Computed values

1. monoclinic ZrO2 (space group P21/c), Hf on Zr's site next to Ti on Zr's site, charge 0: DFT (r2SCAN) (remark: such values missed their lab check, which had only other elements) Zr 3d EB(defective) − EB(pristine) in the initial-state picture for an atom 4.2 Å from the defect centre 0.11 eV, Zr 3d EB(defective) − EB(pristine) in the initial-state picture for an atom 4.5 Å from the defect centre -0.03 eV, Zr 3d EB(defective) − EB(pristine) in the initial-state picture for an atom 4.6 Å from the defect centre 0.02 eV